Simulation summary

Ta3W5C3N5 (No. 6), neutral N vacancy defect (site 3 of 5), 32-atom simulation cell, with respect to the elemental phases; PBEsol; defect formation energy: 1.69 eV
Ti2GeO6 (No. 15); PBEsol (remark: doubtful); harmonic average of the effective mass of holes over crystal directions: 6.574 m₀
BaSrZnP2 (100) (No. 36), 8.5 Å thick film; HSE06; conduction band minimum below the vacuum level: 2.19 eV
Cs5HBr4 (No. 69), Br-site Se (site 2 of 2), 1 in every 12 substituted; r2SCAN+D3(BJ) (remark: doubtful: the cells may differ in a second way, such as a distortion that only some of them made, so their differences needn't come from the stated change); theoretical HOMO-LUMO energy gap ΔEHL: 0.000 eV